Compound, Space group, System, Theory, Remark, Result
Si2 Ta1, "P6222, hexagonal", "Sc impurity, chemical-potential range limited by precipitation of the pure elements or by vacancies forming spontaneously, without other compounds as competing phases", r2SCAN, this method missed its lab check; this route is in doubt, "activation energy for Ta-vacancy-mediated diffusion at equilibrium under Ta-rich conditions, referenced to the most stable site 9.11 eV; activation energy for Ta-vacancy-mediated diffusion at equilibrium under Si-rich conditions, referenced to the most stable site 7.73 eV"
N1 Ta1, "P-62m, hexagonal", "Bi impurity, chemical-potential range limited by precipitation of the pure elements or by vacancies forming spontaneously, without other compounds as competing phases", r2SCAN, this method missed its lab check; may not be converged with the cell's size; this route is in doubt, "activation energy for Ta-vacancy-mediated diffusion at equilibrium under Ta-rich conditions, referenced to the most stable site 7.65 eV; activation energy for Ta-vacancy-mediated diffusion at equilibrium under N-rich conditions, referenced to the most stable site 4.95 eV"